First-principles data

According to PBEsol ΔSCF on r2SCAN+rVV10 geometries, a C atom (bonded to 3 H and N; one of 4 alike) of intact adsorbed SiMe2(NMe2)2 on bare Si0.5Ge0.5(100), with buckled dimers (p(2×2)) (coverage 0.82 per nm²) (remark: its lab check passed, but had no case like this; one random arrangement of the alloy; at best metastable, as a reacted form is lower) has a BE(C 1s) relative to E_vac of the surface prior to adsorption (single-line experimental calibration) of 291.73 eV.

According to r2SCAN ΔSCF on r2SCAN+rVV10 geometries, an N atom (in C6H4N3; bonded to N and C) of reacted benzotriazole (split into C6H4N3 (on Hf) and H (on O)) on clean (-111) face of HfO₂ in the monoclinic phase (adsorbate coverage of 0.76 per nm²) (remark: not checked against measurements; other products may be lower) has a core-level N 1s binding-energy shift (relative to N bonded to N and C in gaseous benzotriazole) of -1.00 eV, an initial-state part of the N 1s shift (relative to N bonded to N and C in gaseous benzotriazole) of 0.43 eV and a final-state (screening) part of the N 1s shift (relative to N bonded to N and C in gaseous benzotriazole) of -1.43 eV.